Calculated properties

ScRhAu (space group P6₃/mmc), 197Au Mössbauer spectrum; r2SCAN meta-GGA; electric quadrupole splitting at the gold nucleus: -1.00 mm/s; electric field gradient Vzz at Au: -9.44 ×10²¹ V/m²; η of the EFG at Au: 0.00
RbFe(SO₄)₂ (space group P3̄), calculated at 300 K; r2SCAN+U; median lifetime of heat-carrying phonons along the direction of lowest thermal conductivity: 5.0 ps
film of LaMg₂ (111) on 6H SiC (0001)B; r2SCAN+rVV10 (remark: this method failed a lab check: work of separation); work per unit area to separate the interface into two free surfaces: 3.10 J m-2
Y₂Co₁₇H₃ (space group R3̄m); r2SCAN with spin–orbit coupling; magnetocrystalline anisotropy K: 0.79 MJ/m³; MAE: 0.070 meV per magnetic atom; anisotropy field: 1.5 T; magnetic hardness parameter κ: 0.76; theoretical (BH)_max: 346 kJ/m³
AuSb₂S₂ (space group P2₁/m); r2SCAN with spin–orbit coupling (remark: The undoped crystal's own electrons and holes change the coefficient by 10 μV/K or more up to 10²¹ per cm³ at 300 K, up to 10²¹ at 600 K and up to 10²¹ at 900 K, and the second set's often at heavier doping and lower temperature too. Those values hang on the overlap, and on giving electrons and holes the same relaxation time. r2SCAN can close a real gap. HSE06 gives these bands no gap); intrinsic Seebeck coefficient at 600 K with DOS scattering: 15 μV/K; intrinsic Seebeck coefficient at 900 K with DOS scattering: 15 μV/K
Cmcm HfSi2(010) on P3121 GeO2(10-11); r2SCAN+rVV10; interface dipole potential: -0.04 eV
Ni₅Pt₂Cu (space group I4/mmm); r2SCAN with spin–orbit coupling; orbital moment of Pt for c-axis magnetisation: 0.079 Bohr magnetons; Pt orbital moment for magnetization along [110]: 0.113 Bohr magnetons
BaMg₃(CO₃)₄ (space group R32), Nd-on-Ba substitution (NdBa), at the allowed chemical potentials that minimize its formation energy; r2SCAN with HSE06 band edges (remark: further charges may be stable); E_form at the VBM (q = +1): -3.20 eV; E_form at the VBM (q = 0): 1.97 eV; E_form at the VBM (q = -1): 6.98 eV; E_form at the VBM (q = -2): 12.87 eV; E_form at the VBM (q = -3): 19.13 eV
Sr₀.₈Hf₀.₂O₁.₂ on InGaP₂; r2SCAN meta-GGA (remark: a learned potential made the glass; this method failed its lab check); mass density of the insulator: 5.081 g/cm³; ε∞ of the gate dielectric: 3.273
antimony triselenide (Sb₂Se₃) (space group P2₁/m); HSE06 with spin–orbit coupling; thermopower S at 600 K (undoped, direction of second-highest electrical conductivity): 215 μV/K; thermopower S at 900 K (undoped, direction of second-highest electrical conductivity): 170 μV/K
Ba8N2S (space group C2/m); r2SCAN+rVV10; bare plasma frequency ωpl: 0.28 eV; Fermi velocity vF (rms): 1.21 ×10⁵ m/s; λ × ρ0: 790 ×10⁻¹⁶ Ω m²; lowest Drude plasma frequency: 0.25 eV; largest intraband plasma frequency: 0.30 eV; ρλ product along the best axis: 694 ×10⁻¹⁶ Ω m²
Hf3O3N2 (space group Cm); r2SCAN with HSE06 band edges; p-type Fermi-level pinning energy relative to the valence band maximum: 2.31 eV; n-type pinning energy below the conduction band minimum: 1.84 eV
Ba3Au2Sn2 (space group C2/m), 197Au Mössbauer spectrum; r2SCAN meta-GGA; electric quadrupole splitting at the gold nucleus: 4.40 mm/s; electric field gradient Vzz at Au: 40.1 ×10²¹ V/m²; η of the EFG at Au: 0.45
La₂IrAu₃Al₄ (space group P4̄m2); r2SCAN meta-GGA; electric field gradient Vzz at Ir: -8.68 ×10²¹ V/m²; η of the EFG at Ir: 0.00
Ir₃ZnAl₂ (space group P4/mmm); r2SCAN meta-GGA; position of the lowest plasmon resonance: 20.39 eV; hyperbolic window width: 0.00 eV
neodymium hydroxysulfate (Nd(SO₄)(OH)) (space group P2₁/c), Ca-on-Nd substitution (CaNd), at the allowed chemical potentials that minimize its formation energy; r2SCAN with HSE06 band edges (remark: further charges may be stable); defect formation energy at mid-gap: -0.01 eV
UOs₄B₄ (space group I4₁/acd), 189Os Mössbauer spectrum; r2SCAN meta-GGA; electric quadrupole interaction parameter eQV_zz for osmium: 8.08 mm/s; electric field gradient Vzz at Os: 11.3 ×10²¹ V/m²; η of the EFG at Os: 0.49
TaV₆Mo₂ (space group C2/m); r2SCAN meta-GGA; stiffness matrix element C15: 31.0 GPa; stiffness matrix element C25: 9.8 GPa
Cu₃Ta₇O₁₉ (space group P6₃/m); r2SCAN with spin–orbit coupling (remark: The undoped crystal's own electrons and holes change the coefficient by 10 μV/K or more up to 10¹⁸ per cm³ at 900 K, and the second set's often at heavier doping and lower temperature too. Those values hang on the gap, and on giving electrons and holes the same relaxation time. r2SCAN usually makes a gap too narrow. In the DFT code and without spin-orbit coupling, HSE06 gives these bands a gap of 2.45 eV); ni at 600 K: 7.7e+14 per cm³
NiRh₅Ga₄ (space group P4/mmm); r2SCAN with spin–orbit coupling; magnetocrystalline anisotropy K: 0.057 MJ/m³; MAE: 0.047 meV per magnetic atom
hexagonal MoS₂ (0001) with a GeSb₂Te₄ (0001) overlayer; r2SCAN+rVV10 with HSE06 band edges (remark: this method missed its lab check); conduction-band offset (film minus the substrate): -0.28 eV
Ta₃Fe₈In (space group P3m1); r2SCAN with spin–orbit coupling; magnetocrystalline anisotropy K: 0.56 MJ/m³; MAE: 0.072 meV per magnetic atom; anisotropy field: 1.2 T; magnetic hardness parameter κ: 0.73; theoretical (BH)_max: 265 kJ/m³
CdPd₃O₄ (space group Pm3̄n); HSE06 with spin–orbit coupling; ni at 300 K: 6.6e+16 per cm³; ni at 600 K: 3.9e+18 per cm³; ni at 900 K: 2.1e+19 per cm³
CuIrS₂ (space group R3̄m); r2SCAN meta-GGA; absolute value of the nuclear quadrupole coupling constant of iridium: 271 MHz; highest Ir NQR frequency: 136 MHz